DFT results

oxygen vacancy near the a-Al₂O₃/a-In₃GaZn₂O₈ interface, site in the amorphous Al₂O₃ film, 1.4 Å off interface 2, CN = 3 (Al) by HISS (remark: one site in one model; one charge is only metastable; a nearby site is lower; a lower state of another sort isn't counted; includes a wider rearrangement of the stack; a lower structure may be missing; the same calculation in HSE06 missed its lab check) => transition level above valence band of amorphous In3GaZn2O8 (+2/0) 3.57 eV
interstitial H in a non-crystalline In-Ga-Zn mixed oxide (In:Ga:Zn = 1:4:1 by moles of metal), independent structural model 3 with 174 atoms by HSE06 (relaxed in HSE06) + transition-state theory with r²SCAN prefactors (remark: a learned potential made the glass; the activation energy is too high, to judge by measurements) => log10 of the defect's diffusivity in cm²/s (at 100 °C, Fermi level at the conduction band minimum, with trapping at charge -1) -19.4, log10 of the defect's diffusivity in cm²/s (at 200 °C, Fermi level at the conduction band minimum, with trapping at charge -1) -15.7, log10 of the defect's diffusivity in cm²/s (at 300 °C, Fermi level at the conduction band minimum, with trapping at charge -1) -13.3, log10 of the defect's diffusivity in cm²/s (at 400 °C, Fermi level at the conduction band minimum, with trapping at charge -1) -11.6
bixbyite In₂O₃, Ga(In) center, charge +1, spin 1/2, on the In site with 6 O at a mean 2.18 Å, about C1 symmetry, nucleus: In with 6 O at 2.11 to 2.34 Å, 2.34 Å from the atom with the most spin by DFT-HSE06 => quadrupole coupling eQVzz/h of ¹¹⁵In 202 MHz, field-gradient asymmetry η 0.55, net spin on the atom (in its Voronoi cell) -0.005 electrons, net s spin on the atom (in its PAW sphere) -0.002 electrons, net p spin on the atom (in its PAW sphere) -0.004 electrons, net d spin on the atom (in its PAW sphere) -0.001 electrons
monoclinic HfO₂, space group P21/c, +3% biaxial strain relative to the polar phase's (011) plane, lowest-energy orientation for this phase by r²SCAN+rVV10 => mean Bader charge of Hf 2.72 e, mean Bader charge of O -1.36 e
non-crystalline Ga₂O₃, O atom (bonded to 3 Ga; 3.84 Å from the defect) at interstitial H (charge -1; as a hydroxyl; nearest metals Ga at 2.2 Å, Ga at 2.7 Å, Ga at 3.0 Å, Ga at 3.2 Å and Ga at 3.3 Å) by DFT-r2SCAN (remark: such values missed their lab check; a learned potential made the glass; metals trap two of the electrons, and in HSE06 such forms are almost never as stable as charge +1; includes a lasting rearrangement of the glass) => quadrupole coupling C_Q of ¹⁷O 6.45 MHz, field-gradient asymmetry η 0.34
β-Si3N4 (space group P63/m), Pt on Si's site, charge -4, Pt relaxed off the site, no free-carrier scattering, averaged over directions by PBEsol (partly with r²SCAN force constants) + T-matrix and Boltzmann transport (remark: the same calculation in r2SCAN missed its lab check on dopants that give free carriers; the defect's scattering is probably a little low; this method makes the pure crystal's conductivity far too high) => lattice thermal conductivity at 300 K (1e17 defects/cm³) 162 W/(m K), lattice thermal conductivity at 300 K (1e18 defects/cm³) 151 W/(m K), lattice thermal conductivity at 300 K (1e19 defects/cm³) 103 W/(m K), lattice thermal conductivity at 300 K (1e20 defects/cm³) 37.1 W/(m K)
reaction cyclo[CCHCHCHCH]* → CHCHCHCHC* on Si-terminated C54-TiSi2(111) by harmonic transition-state theory on rev-vdW-DF2 (remark: this method missed its lab check on barriers; the surface itself rearranges) => log10 of the forward rate constant in s⁻¹ (200 °C) -0.6, log10 of the forward rate constant in s⁻¹ (300 °C) 1.9, log10 of the forward rate constant in s⁻¹ (400 °C) 3.7, log10 of the backward rate constant in s⁻¹ (300 °C) 0.8
OH-terminated amorphous Al₂O₃ (7.2 OH nm⁻²), reaction O-H* + MoO2Br2 → O-MoO2Br* + HBr, 1.11 nm² supercell, gas pressure 10 Pa by transition-state theory on ωB97M-V//r²SCAN+rVV10 (remark: r2SCAN+rVV10 missed its lab check on sticking probabilities; includes a surface proton's move; one patch of a glass that a learned potential made; other bonds change too; the slab has a lower form) => log10 of the net rate per site in s⁻¹, ignoring competing reactions (150 °C) 4.0, log10 of the net rate per site in s⁻¹, ignoring competing reactions (250 °C) 4.1, log10 of the net rate per site in s⁻¹, ignoring competing reactions (350 °C) 4.1, log10 of the net rate per site in s⁻¹, ignoring competing reactions (450 °C) 4.0
1-dimethylamino-2-propanol adsorbed on α-cristobalite SiO2(101) with 4.9 single silanols per nm², coverage 0.61 per nm², intact by RPBE-D3//r²SCAN+rVV10 (remark: the same calculation in r2SCAN+rVV10 missed its lab check) => adsorption energy (negative if bound) -1.09 eV
Si(100)-(2×1), with one OH and one H on each dimer, and every OH on the same side of the row, then modified (OH replaced by F: 3.4 per nm²), recoil ejection of F from the surface, kick along the outward normal to the F atom, which has 1 F-Si bond to the surface and is outermost, 1.18 nm² cell at 0 K, one trajectory after a recoil of 6.816 eV by r²SCAN molecular dynamics => kinetic energy of the F along the normal (at 6.76 fs) 5.23 eV, kinetic energy of the F along the normal (at 14.86 fs) 3.35 eV, kinetic energy of the F along the normal (at 23.86 fs) 2.12 eV, kinetic energy of the F along the normal (at 35.86 fs) 1.35 eV, kinetic energy of the F along the normal (at 50.86 fs) 0.93 eV, kinetic energy of the F along the normal (at 67.36 fs) 0.73 eV
one Zn atom on defect-free freestanding single-layer 1T-HfS₂, adsorbed state, 48-atom supercell of the sheet by HSE06+rVV10 on r²SCAN+rVV10 geometries => highest filled level relative to the vacuum (on the atom's side) -5.99 eV, lowest empty level relative to the vacuum (on the atom's side) -4.92 eV
InGaZnO₄ (space group P2/m), V(Ga) center, Ga and Zn ordered in rows, charge 0, spin 1/2, about C1 symmetry, nucleus: In with 6 O at 2.12 to 2.34 Å, 2.34 Å from the atom with the most spin by DFT-HSE06 (remark: the state is in doubt) => quadrupole coupling eQVzz/h of ¹¹⁵In 215 MHz, field-gradient asymmetry η 0.41, net spin on the atom (in its Voronoi cell) 0.008 electrons, net s spin on the atom (in its PAW sphere) -0.001 electrons, net p spin on the atom (in its PAW sphere) 0.004 electrons, net d spin on the atom (in its PAW sphere) 0.007 electrons
•Si≡O_3 centre near the Si(001)/SiO₂ interface (model 2), 2.6 Å into the amorphous SiO2 from interface 1, total charge 0, reaction: among the atoms of Si• + HCl, a step that breaks H-Cl and Si-H and forms Si-H and Si-Cl by r²SCAN+rVV10 (remark: one path at one site in one model; not checked against measurements) => energy of the initial state relative to the neutral dangling bond alone and HCl in the gas -0.83 eV, energy of the final state relative to the neutral dangling bond alone and HCl in the gas -0.35 eV, reaction energy from separated reactants to separated products -0.22 eV
the gas-phase reaction SiEt4 + H2O → SiEt3(OH) + C2H6 by transition-state theory on ωB97M-V//PBE0-D3(BJ) (remark: not checked against measurements; the barrier from the reactants' complex may be much higher) => log10 of the rate per molecule in s⁻¹ under 100 Pa of the co-reactant (200 °C) -20.2, log10 of the rate per molecule in s⁻¹ under 100 Pa of the co-reactant (300 °C) -16.2, log10 of the rate per molecule in s⁻¹ under 100 Pa of the co-reactant (400 °C) -13.4
wurtzite GaN (space group P63mc), Cd on Ga's site, charge -1, no free-carrier scattering, 1e20 defects/cm³, 300 K, relaxation-time approximation by PBEsol (partly with r²SCAN force constants) + T-matrix and Boltzmann transport (remark: the same calculation in r2SCAN missed its lab check on dopants that give free carriers; the defect's scattering is probably a little low) => phonon frequency (below which 50% of the heat is carried) 2.0 THz, phonon mean free path (below which 50% of the heat is carried) 680 nm
La₂MgCu₂ (space group P4/mbm), after r2SCAN structural relaxation by r²SCAN + Boltzmann transport with a constant mean free path (remark: not checked against measurements) => transverse orbital magnetoresistance Δρ/ρ (averaged over three axes, with field times mean free path at 100 T nm) 2.9 %, transverse orbital magnetoresistance Δρ/ρ (averaged over three axes, with field times mean free path at 1000 T nm) 72 %, longitudinal orbital magnetoresistance Δρ/ρ (averaged over three axes, with field times mean free path at 100 T nm) 1.4 %, longitudinal orbital magnetoresistance Δρ/ρ (averaged over three axes, with field times mean free path at 1000 T nm) 27 %
Al(CH3CH(CH3)O)(N(CH3)2) adsorbed on Al-terminated γ-TiAl(110) by rev-vdW-DF2 (remark: this method missed its lab check) => formation energy (against Al(s), CH4(g), H2O(g), NH3(g) and H2(g)) 0.80 eV
RuAl(110) (clean surface), C atom (bonded to 3 C and Ru; one of 3 alike) of intact adsorbed (2,4-dimethylpentadienyl)(ethylcyclopentadienyl)ruthenium, adsorbed at an areal density of 1.00/nm² by r²SCAN ΔSCF on r²SCAN+rVV10 geometries (remark: its lab check passed, but had no case like this; partly dissociated, with a bond stretched by over 18%) => core-level C 1s binding energy (from the Fermi level, calibrated to one measured line) 284.34 eV
dissociative electron attachment to gas-phase NiH producing Ni⁻ and H by CCSD(T)//ωB97X-D3(BJ) (remark: not checked against measurements) => thermochemical threshold energy at 0 K 1.70 eV
bare (111)-oriented Cu₂O surface, ordered monolayer of the thiol C8H18S (R-SH → RS* + H*, R = octyl, H* on a surface anion) by rev-vdW-DF2 (remark: not checked against measurements; a non-stoichiometric surface may be more stable; a small difference, which magnifies errors; at one density or more, the molecules pull a cation off the surface, and may etch it; at one density or more, includes a rearrangement of the surface) => reaction energy per added molecule (on going from 3.23 to 4.84 per nm², negative if favourable) -2.2 eV
gas-phase dissociative electron attachment e⁻ + WOCl4(NCMe) → WOCl4⁻ + MeCN, NCMe: acetonitrile by r²SCAN-D4//ωB97X-D3(BJ) (remark: not checked against measurements) => thermochemical threshold energy at 0 K -2.68 eV
Zn(Me-amd) adsorbed on Ir(111), Me-amd: N,N'-dimethylacetamidinate by r²SCAN+rVV10//rev-vdW-DF2 (remark: the same calculation in rev-vdW-DF2 missed its lab check; some starts fell apart, so it may be short-lived) => formation energy (against Zn(s), CH4(g), NH3(g) and H2(g)) 2.67 eV
Ru(CO)₄ adsorbed on CsCl-type RuSi(110) with Ru/Si termination by RPBE//rev-vdW-DF2 (remark: the same calculation in rev-vdW-DF2 missed its lab check on binding energies) => harmonic free energy of adsorption at 10 Pa (200 °C) -0.44 eV, harmonic free energy of adsorption at 10 Pa (300 °C) -0.15 eV, harmonic free energy of adsorption at 10 Pa (400 °C) 0.13 eV
clean NiSi(010) (Pnma setting, b the shortest axis), surface Si atom (bonded to 4 Ni and Si, and to F of the adsorbate; 0.1 Å above the adsorbate-free surface's top heavy atom; one of 3 alike) beside reacted ClF3 (split into Cl (on Si) and 3 × F (on Si)), adsorbed at an areal density of 0.89/nm² by r²SCAN+rVV10 (remark: the thin slab distorts; the surface is metastable, as it has a lower form; other products may be lower) => shortest bond length Si-Ni 2.26 Å, longest bond length Si-Ni 2.43 Å, bond length Si-Si 2.48 Å, bond length Si-F (to the adsorbate) 1.60 Å